Simulation summary

* Si(111) terminated with 2/3 H and 1/3 Cl under −3% strain: DFT-PBEsol surface grafting energy -0.236 eV per site